{"formula": "oxygen vacancy in amorphous indium–tin–zinc oxide (In:Sn:Zn atomic ratio 4:1:1)", "case": "mean across sites", "xc": "DFT (r2SCAN)", "remark": "a learned potential made the glass; probably too shallow; leaves out levels buried in the valence band, so may be too shallow; some of its traps are shallow in r2SCAN, and may ionise in a larger cell", "occupied defect Kohn–Sham eigenvalue relative to the CBM, charge 0 [eV]": -0.30}